First-principles data

strontium pyrotantalate (Sr2Ta2O7) (space group #14) by r2SCAN → average surface energy γ_avg of the Wulff particle 0.88 J m⁻², percentage of total facet area from the dominant form in the equilibrium morphology 46 %, degree of flatness of the equilibrium particle shape 1.75, elongation of the equilibrium morphology 1.12, E_form (5 nm NP) -3.222 eV atom⁻¹
Ba2Ge3Si (space group Pnma) by r2SCAN+rVV10 → average surface energy γ_avg of the Wulff particle 0.64 J m⁻², percentage of total facet area from the dominant form in the equilibrium morphology 22 %, degree of flatness of the equilibrium particle shape 1.02, elongation of the equilibrium morphology 1.01, equilibrium morphology sphericity 0.96, E_form (5 nm NP) -0.446 eV atom⁻¹
V5B2HSe (space group #140), face: (0 0 1) by r2SCAN → average surface energy γ_avg of the Wulff particle 2.15 J m⁻², percentage of total facet area from the dominant form in the equilibrium morphology 31 %, degree of flatness of the equilibrium particle shape 1.42, elongation of the equilibrium morphology 1, equilibrium morphology sphericity 0.93, E_form (5 nm NP) -0.481 eV atom⁻¹
SrPtO3 (space group #62) by r2SCAN → average surface energy γ_avg of the Wulff particle 0.77 J m⁻², percentage of total facet area from the dominant form in the equilibrium morphology 61 %, degree of flatness of the equilibrium particle shape 1.2, elongation of the equilibrium morphology 2.9, equilibrium morphology sphericity 0.79, E_form (5 nm NP) -1.607 eV atom⁻¹
RhPdSi (space group #216) by r2SCAN → average surface energy γ_avg of the Wulff particle 1.73 J m⁻², percentage of total facet area from the dominant form in the equilibrium morphology 53 %, degree of flatness of the equilibrium particle shape 1, elongation of the equilibrium morphology 1, equilibrium morphology sphericity 0.94, E_form (5 nm NP) -0.551 eV atom⁻¹
La7O7(O2)4 (space group #8) by r2SCAN → average surface energy γ_avg of the Wulff particle 0.47 J m⁻², percentage of total facet area from the dominant form in the equilibrium morphology 57 %, degree of flatness of the equilibrium particle shape 2.58, elongation of the equilibrium morphology 1.22, equilibrium morphology sphericity 0.72, E_form (5 nm NP) -2.876 eV atom⁻¹
BaCa4O5 (space group I4/m), face: (0 0 1) by r2SCAN → average surface energy γ_avg of the Wulff particle 0.57 J m⁻², percentage of total facet area from the dominant form in the equilibrium morphology 63 %, degree of flatness of the equilibrium particle shape 1.13, elongation of the equilibrium morphology 1, equilibrium morphology sphericity 0.81, E_form (5 nm NP) -2.952 eV atom⁻¹
tin dioxide (SnO2) (space group #60) by r2SCAN → average surface energy γ_avg of the Wulff particle 1.52 J m⁻², percentage of total facet area from the dominant form in the equilibrium morphology 40 %, degree of flatness of the equilibrium particle shape 1.03, elongation of the equilibrium morphology 1.15, equilibrium morphology sphericity 0.94, E_form (5 nm NP) -1.704 eV atom⁻¹
Na2ThOs4Si4 (space group #139) by r2SCAN → average surface energy γ_avg of the Wulff particle 0.60 J m⁻², percentage of total facet area from the dominant form in the equilibrium morphology 79 %, degree of flatness of the equilibrium particle shape 7.15, elongation of the equilibrium morphology 1, equilibrium morphology sphericity 0.53, E_form (5 nm NP) -0.341 eV atom⁻¹
Cs2SnS3 (space group C2/m) by r2SCAN+rVV10 → average surface energy γ_avg of the Wulff particle 0.23 J m⁻², percentage of total facet area from the dominant form in the equilibrium morphology 33 %, degree of flatness of the equilibrium particle shape 1.2, elongation of the equilibrium morphology 1.24, equilibrium morphology sphericity 0.89, E_form (5 nm NP) -1.091 eV atom⁻¹
CsHf6Zr3N12 (space group P31m) by r2SCAN → average surface energy γ_avg of the Wulff particle 0.57 J m⁻², percentage of total facet area from the dominant form in the equilibrium morphology 73 %, degree of flatness of the equilibrium particle shape 5.95, elongation of the equilibrium morphology 1, E_form (5 nm NP) -1.595 eV atom⁻¹
KGaSiSe4 (space group I222) by r2SCAN+rVV10 → average surface energy γ_avg of the Wulff particle 0.28 J m⁻², percentage of total facet area from the dominant form in the equilibrium morphology 34 %, degree of flatness of the equilibrium particle shape 1.09, elongation of the equilibrium morphology 2.78, equilibrium morphology sphericity 0.78, E_form (5 nm NP) -0.817 eV atom⁻¹
Al2(TeO3)3 (space group #176) by r2SCAN → average surface energy γ_avg of the Wulff particle 0.37 J m⁻², percentage of total facet area from the dominant form in the equilibrium morphology 100 %, degree of flatness of the equilibrium particle shape 1.37, elongation of the equilibrium morphology 1, equilibrium morphology sphericity 0.85, E_form (5 nm NP) -1.813 eV atom⁻¹
Ba2LaIn4B4N4 (space group P-6m2) by PBEsol → average surface energy γ_avg of the Wulff particle 0.27 J m⁻², percentage of total facet area from the dominant form in the equilibrium morphology 83 %, degree of flatness of the equilibrium particle shape 9.53, elongation of the equilibrium morphology 1, equilibrium morphology sphericity 0.46
Gd2MoO6 (space group #142) by r2SCAN → average surface energy γ_avg of the Wulff particle 0.72 J m⁻², percentage of total facet area from the dominant form in the equilibrium morphology 86 %, degree of flatness of the equilibrium particle shape 1.02, elongation of the equilibrium morphology 1, equilibrium morphology sphericity 0.88, E_form (5 nm NP) -3.056 eV atom⁻¹
Cs2LiInBi2 (space group #115) by r2SCAN+rVV10 → average surface energy γ_avg of the Wulff particle 0.27 J m⁻², percentage of total facet area from the dominant form in the equilibrium morphology 52 %, degree of flatness of the equilibrium particle shape 2.32, elongation of the equilibrium morphology 1, equilibrium morphology sphericity 0.80, E_form (5 nm NP) -0.477 eV atom⁻¹
V3W13SnAs (space group I4mm) by r2SCAN → average surface energy γ_avg of the Wulff particle 0.78 J m⁻², percentage of total facet area from the dominant form in the equilibrium morphology 82 %, degree of flatness of the equilibrium particle shape 8.85, elongation of the equilibrium morphology 1, equilibrium morphology sphericity 0.47
Sr2Au3 (space group #166) by r2SCAN+rVV10 → average surface energy γ_avg of the Wulff particle 0.57 J m⁻², percentage of total facet area from the dominant form in the equilibrium morphology 43 %, degree of flatness of the equilibrium particle shape 2.35, elongation of the equilibrium morphology 1, equilibrium morphology sphericity 0.84, E_form (5 nm NP) -0.532 eV atom⁻¹
Nb4Se9I4 (space group #129) by r2SCAN+rVV10 → average surface energy γ_avg of the Wulff particle 0.19 J m⁻², percentage of total facet area from the dominant form in the equilibrium morphology 43 %, degree of flatness of the equilibrium particle shape 2.22, elongation of the equilibrium morphology 1, equilibrium morphology sphericity 0.80, E_form (5 nm NP) -0.624 eV atom⁻¹
Sc6GaN6 (space group #139) by r2SCAN → average surface energy γ_avg of the Wulff particle 0.67 J m⁻², percentage of total facet area from the dominant form in the equilibrium morphology 64 %, degree of flatness of the equilibrium particle shape 3.76, elongation of the equilibrium morphology 1, equilibrium morphology sphericity 0.67, E_form (5 nm NP) -1.816 eV atom⁻¹
Cs3Zn2InBi3 (space group #59) by r2SCAN+rVV10 → average surface energy γ_avg of the Wulff particle 0.25 J m⁻², percentage of total facet area from the dominant form in the equilibrium morphology 50 %, degree of flatness of the equilibrium particle shape 1.95, elongation of the equilibrium morphology 1.06, equilibrium morphology sphericity 0.82, E_form (5 nm NP) -0.294 eV atom⁻¹
CaHg2O2 (space group Cmc21) by r2SCAN → average surface energy γ_avg of the Wulff particle 0.55 J m⁻², percentage of total facet area from the dominant form in the equilibrium morphology 46 %, degree of flatness of the equilibrium particle shape 1.1
LiPd2Al4 (space group #166) by r2SCAN → average surface energy γ_avg of the Wulff particle 1.29 J m⁻², percentage of total facet area from the dominant form in the equilibrium morphology 19 %, degree of flatness of the equilibrium particle shape 1.12, elongation of the equilibrium morphology 1, equilibrium morphology sphericity 0.96, E_form (5 nm NP) -0.512 eV atom⁻¹
Hf4Nb8TlSi12Sb8Te4 (space group Cmmm) by r2SCAN+rVV10 → average surface energy γ_avg of the Wulff particle 0.65 J m⁻², percentage of total facet area from the dominant form in the equilibrium morphology 71 %, degree of flatness of the equilibrium particle shape 5.15, elongation of the equilibrium morphology 1.01, equilibrium morphology sphericity 0.62, E_form (5 nm NP) -0.414 eV atom⁻¹
WB2O6 (space group #13) by r2SCAN → average surface energy γ_avg of the Wulff particle 0.46 J m⁻², percentage of total facet area from the dominant form in the equilibrium morphology 54 %, degree of flatness of the equilibrium particle shape 2.2, elongation of the equilibrium morphology 1.41, equilibrium morphology sphericity 0.74, E_form (5 nm NP) -2.347 eV atom⁻¹
K2BaAl3Si3 (space group P63/mcm), face: (0 0 1) by r2SCAN → average surface energy γ_avg of the Wulff particle 0.73 J m⁻², degree of flatness of the equilibrium particle shape 1.26, elongation of the equilibrium morphology 1, equilibrium morphology sphericity 0.95, E_form (5 nm NP) -0.053 eV atom⁻¹, A({0001})/A_total from the Wulff construction 15 %
MgFe17Zn8 (space group #83) by r2SCAN → average surface energy γ_avg of the Wulff particle 1.72 J m⁻², percentage of total facet area from the dominant form in the equilibrium morphology 34 %, degree of flatness of the equilibrium particle shape 1, elongation of the equilibrium morphology 1.16, equilibrium morphology sphericity 0.94, E_form (5 nm NP) 0.184 eV atom⁻¹
CsZr12Ge12Sb8Te4 (space group #69) by r2SCAN+rVV10 → average surface energy γ_avg of the Wulff particle 0.46 J m⁻², percentage of total facet area from the dominant form in the equilibrium morphology 73 %, degree of flatness of the equilibrium particle shape 5.39, elongation of the equilibrium morphology 1.01, equilibrium morphology sphericity 0.60, E_form (5 nm NP) -0.612 eV atom⁻¹
NaZr4Al3C5Bi2 (space group #187) by r2SCAN → average surface energy γ_avg of the Wulff particle 0.64 J m⁻², percentage of total facet area from the dominant form in the equilibrium morphology 70 %, degree of flatness of the equilibrium particle shape 4.32, elongation of the equilibrium morphology 1, equilibrium morphology sphericity 0.64, E_form (5 nm NP) -0.486 eV atom⁻¹
AlTi36N40 (space group P4mm) by r2SCAN → average surface energy γ_avg of the Wulff particle 0.28 J m⁻², percentage of total facet area from the dominant form in the equilibrium morphology 87 %, degree of flatness of the equilibrium particle shape 12.95, elongation of the equilibrium morphology 1, equilibrium morphology sphericity 0.38
K2NaSrCaY3Mn4O16 (space group #2) by r2SCAN → average surface energy γ_avg of the Wulff particle 0.61 J m⁻², percentage of total facet area from the dominant form in the equilibrium morphology 65 %, degree of flatness of the equilibrium particle shape 3.25, elongation of the equilibrium morphology 1.07, equilibrium morphology sphericity 0.69, E_form (5 nm NP) -2.612 eV atom⁻¹
Sc10C5Sb4HF (space group P3m1) by r2SCAN → average surface energy γ_avg of the Wulff particle 0.60 J m⁻², percentage of total facet area from the dominant form in the equilibrium morphology 65 %, degree of flatness of the equilibrium particle shape 3.48, elongation of the equilibrium morphology 1, equilibrium morphology sphericity 0.68, E_form (5 nm NP) -0.959 eV atom⁻¹